At the r2SCAN+rVV10 level, Cl5 I2 Np1 [P-1] shows a formation energy of -1.37 eV atom⁻¹.
According to r2SCAN+rVV10, Ce1 Na2 Pa1 Te4 [P2/m] has a formation energy of -1.30 eV atom⁻¹.
According to DFT-r2SCAN, Mg5 Pt1 Rh4 [P4/mmm] has a formation energy of -0.56 eV atom⁻¹.
According to r2SCAN+U, O6 Sr2 Ta1 Ti1 [P-1] has a formation energy of -3.41 eV atom⁻¹.